At the LAK on r2SCAN geometries level, an O atom (bonded to 1 In, 1 Ga and 1 Zn; 3.63 Å from the defect) at interstitial H (charge -1; as H on metal; nearest metals Ga at 1.7 Å, Zn at 1.8 Å, Ga at 2.5 Å, In at 2.9 Å and In at 3.2 Å) in amorphous InGaZnO4 (cooled at 3 K/ps) (remark: such values missed their lab check; a learned potential made the glass; usually not the lowest form at this charge) shows a nuclear quadrupole coupling constant C_Q of ¹⁷O of -4.62 MHz.